Relaxed structures from a DFT study of the aqueous cleavage of the Si-O bond of SiF3-OGe(OH)3 (a cluster model of SiGe's oxide) by water (helped by H3PO4); 3 further explicit waters

They can include metastable forms and fragments. Learned potentials proposed many of the starting structures.

An intermediate (3 F, 1 Ge, 14 H, 12 O, 1 P and 1 Si atoms, singlet), relaxed in B3LYP-D4 in a continuum of water:
32
pbc="F F F"
O -0.689 -1.816 -1.941
Ge 0.492 -1.94 -0.654
O 1.358 -3.424 -1.037
O -0.174 -1.988 0.985
O 1.608 -0.499 -0.704
Si 3.274 -0.157 0.201
F 3.672 0.615 -1.171
F 4.802 0.028 0.818
F 3.381 -1.783 0.265
O -1.967 0.569 -2.015
O -0.101 0.511 1.941
P -1.099 1.533 1.51
O -2.337 0.942 0.77
O -1.731 2.333 2.718
O -0.508 2.648 0.586
O -2.885 -1.495 1.156
O 0.452 1.63 -1.625
O 2.536 0.652 1.399
H -1.202 -0.967 -1.952
H 2.15 -3.544 -0.488
H -0.119 -1.085 1.405
H -2.68 0.75 -2.646
H -0.071 2.322 -0.265
H -2.309 0.795 -1.126
H -2.591 -0.053 0.958
H 1.189 0.331 -1.115
H -3.417 -1.841 0.421
H -1.991 -1.897 1.049
H 0.9 2.175 -2.291
H -0.413 1.332 -2.009
H -1.089 2.7 3.353
H 1.555 0.624 1.502

An intermediate (3 F, 1 Ge, 14 H, 12 O, 1 P and 1 Si atoms, singlet), relaxed in B3LYP-D4 in a continuum of water:
32
pbc="F F F"
O 1.239 -0.47 2.354
Ge 0.41 -1.763 1.443
O 0.982 -1.941 -0.208
O 0.625 -3.349 2.19
O -1.241 -1.183 1.548
Si -2.741 -0.951 0.995
F -3.167 -0.051 -0.299
F -4.002 -1.291 1.946
F -2.862 -2.357 0.13
O -0.232 1.724 1.703
O -1.79 1.681 -2.055
P -0.365 0.995 -1.944
O 0.45 1.733 -0.825
O -0.481 -0.475 -1.747
O 0.32 1.444 -3.266
O 2.695 0.534 -3.448
O -2.644 0.722 1.946
O 3.266 -0.527 -1.004
H 2.208 -0.503 2.29
H 0.42 -1.383 -0.834
H 0.51 -3.33 3.155
H 0.39 1.052 2.08
H -0.029 2.57 2.133
H -2.466 1.223 -1.516
H 0.134 1.693 0.132
H 3.382 0.193 -0.366
H 3.354 1.226 -3.611
H 1.293 1.107 -3.371
H -3.336 1.386 1.783
H -1.746 1.181 1.884
H 2.502 -1.044 -0.661
H 2.921 0.156 -2.555

The products' complex (3 F, 1 Ge, 14 H, 12 O, 1 P and 1 Si atoms, singlet), relaxed in B3LYP-D4 in a continuum of water:
32
pbc="F F F"
O -1.159 -1.233 -2.775
Ge 0.124 -1.536 -1.599
O 1.022 -2.885 -2.316
O -0.593 -1.997 -0.033
O 1.225 -0.162 -1.385
Si 3.659 -0.049 -0.195
F 3.248 1.439 -0.579
F 5.178 0.118 0.295
F 3.843 -0.928 -1.508
O -2.598 0.829 -1.616
O 0.471 -0.468 1.895
P -0.149 0.816 2.35
O -1.706 0.727 2.42
O 0.315 1.271 3.789
O 0.278 2.068 1.531
O -2.871 -0.71 0.626
O -0.297 2.061 -0.966
O 2.893 -0.734 1.01
H -1.738 -0.49 -2.474
H 1.735 -3.204 -1.739
H -0.165 -1.491 0.708
H -3.377 1.265 -1.994
H 0.023 2.083 0.54
H -2.904 0.346 -0.813
H -2.182 0.14 1.731
H 0.732 0.686 -1.255
H -3.625 -1.25 0.909
H -2.157 -1.336 0.336
H -0.155 2.888 -1.451
H -1.199 1.725 -1.217
H 0.194 0.608 4.491
H 1.936 -0.596 1.283

The reactants' complex (3 F, 1 Ge, 14 H, 12 O, 1 P and 1 Si atoms, singlet), relaxed in B3LYP-D4 in a continuum of water:
32
pbc="F F F"
O 3.631 1.902 -1.095
Ge 2.018 1.246 -0.788
O 1.102 2.651 -0.293
O 1.313 0.376 -2.145
O 2.168 0.062 0.553
Si 1.978 -0.141 2.108
F 3.329 0.206 2.88
F 0.888 0.797 2.78
F 1.676 -1.646 2.502
O 1.779 -2.203 -2.03
O -2.265 -2.807 1.099
P -1.194 -2.03 0.214
O -0.691 -0.787 1.033
O -2.099 -1.536 -0.944
O -0.032 -2.878 -0.154
O -1.585 2.445 -0.258
O -1.421 0.518 -2.181
O -2.438 0.974 1.904
H 4.266 1.227 -1.389
H 0.115 2.533 -0.269
H 1.517 -0.614 -2.13
H 1.107 -2.497 -1.361
H 1.55 -2.669 -2.848
H -1.881 -3.346 1.812
H -1.389 -0.151 1.377
H -1.798 -0.664 -1.472
H -1.951 2.024 0.555
H -2.051 3.289 -0.363
H -1.576 1.264 -1.551
H -0.436 0.472 -2.254
H -3.368 0.694 1.903
H -2.261 1.291 2.805

An intermediate (3 F, 1 Ge, 14 H, 12 O, 1 P and 1 Si atoms, singlet), relaxed in B3LYP-D4 in a continuum of water:
32
pbc="F F F"
O 1.793 -0.123 -2.506
Ge 0.436 -0.935 -1.695
O -0.86 0.22 -2.086
O 0.225 -2.568 -2.316
O 0.824 -1.034 0.064
Si -0.274 -2.067 1.226
F 1.062 -2.237 2.213
F -1.265 -2.968 2.223
F 0.189 -3.441 0.321
O -0.336 2.542 -0.928
O -2.172 1.108 3.267
P -1.458 0.741 1.902
O -0.632 1.938 1.532
O -0.655 -0.546 2.105
O -2.586 0.433 0.853
O 2.192 2.331 -1.355
O -1.546 -1.732 0.047
O 1.983 0.977 1.086
H 2.595 -0.671 -2.538
H -1.724 -0.104 -1.776
H 0.136 -3.185 -1.559
H 0.674 2.581 -1.097
H -0.636 1.712 -1.413
H -2.74 0.41 3.638
H -0.47 2.337 0.073
H 1.18 1.439 1.41
H 2.192 1.513 -1.908
H 2.278 1.523 0.326
H -2.092 -2.501 -0.169
H -2.366 -0.465 0.41
H 1.344 -0.229 0.475
H 2.709 3.001 -1.828

An intermediate (3 F, 1 Ge, 14 H, 12 O, 1 P and 1 Si atoms, singlet), relaxed in B3LYP-D4 in a continuum of water:
32
pbc="F F F"
O -0.606 0.386 -2.116
Ge 0.262 -1.094 -1.659
O -0.494 -2.63 -2.077
O 1.839 -1.004 -2.477
O 0.504 -0.965 0.113
Si -0.698 -1.619 1.386
F 0.606 -1.816 2.405
F -1.793 -2.158 2.53
F -0.499 -3.167 0.72
O 0.282 2.547 -0.643
O -2.475 1.645 3.191
P -1.784 1.27 1.832
O -1.053 2.589 1.51
O -0.834 0.095 1.993
O -2.839 0.922 0.759
O 3.945 0.227 -1.115
O -1.968 -1.283 0.189
O 2.061 0.871 0.709
H -0.62 0.539 -3.076
H -0.717 -3.12 -1.261
H 2.178 -1.885 -2.712
H -0.068 1.856 -1.257
H 0.354 3.371 -1.149
H -3.01 0.941 3.6
H -0.531 2.61 0.617
H 1.59 1.629 0.301
H 2.841 0.711 0.114
H 3.259 -0.182 -1.689
H -2.612 -1.999 0.09
H -2.6 -0.065 0.389
H 1.186 -0.193 0.415
H 4.294 0.971 -1.629
